Calculated properties

* Ti2NbTa2C5 (#160), +0.5% biaxial strain in the (10-10) plane: revPBE electronic density of states near the Fermi level (within about 0.2 eV) 0.309 states/eV per atom
* Si2CGe (#115), +2% biaxial strain in the (001) plane, other dimensions held: LDA (VWN) electronic density of states near the Fermi level (within about 0.2 eV) 0.168 states/eV per atom